Cd3AlGaSnO8 (space group Cm) by PBE -> enthalpy of mixing ΔH_mix from the Cm end members Cd3Ga2SnO8 and Cd3Al2SnO8 3.034 meV/atom